Q: What does r²SCAN give for Cs2MnS2 (Ibam, No. 72)?
A: The B0 is 22 GPa.